First-principles data

1. V-Co compound V3Co7 in C2/m: r2SCAN meta-GGA net magnetization 0.33 Bohr magnetons per atom
2. Ag3UBr2F6 in C2/m: r²SCAN+U formation enthalpy -2.21 eV/atom
3. Co-Ir compound Co3Ir in Imm2: r2SCAN meta-GGA n(Co 3d) per atom summed over filled states 7.7, EF-referenced center of mass of the occupied Co 3d partial DOS -2.67 eV, n(Ir 5d) per atom summed over filled states 8.0, EF-referenced center of mass of the occupied Ir 5d partial DOS -3.71 eV
4. Mg-Ni-Ag compound Mg3NiAg2 in P4/mmm: r2SCAN meta-GGA DOS at the Fermi level 0.38 per eV per atom